PBEsol against the same mixture run on LiRuIn2 [Fm-3m], compare: mixture finished: E(compound) − E(competing-phase mixture) in PBEsol = 45 meV/atom